Calculated properties

Calculations on tetragonal CuBe₂AlTe₄ (space group I4̄) (temperature: 300, mass of: Te, mass: 79.0) with Boltzmann equation in the hybrid HSE06, with Te's mass set to 79 yield an average κ_L at room temperature (HSE06 BTE, one element's mass modified) of 15.04 W/(m·K), a phonon thermal conductivity κ_ph in the best heat-conducting direction at room temperature from HSE06 Boltzmann transport, with the mass of one atomic species altered of 15.38 W/(m·K), a lattice thermal conductivity along the least conductive direction at room temperature (BTE, HSE06, atomic mass of one element changed) of 14.34 W/(m·K), a ratio of maximum to minimum directional lattice thermal conductivity at room temperature from the Boltzmann transport equation with HSE06 and a modified atomic mass for one element of 1.07, an average isotopically pure lattice thermal conductivity at room temperature (BTE, HSE06, atomic mass of one element changed) of 15.47 W/(m·K) and a mean relative phonon linewidth at room temperature (BTE, HSE06, one element's mass changed) of 0.66 %.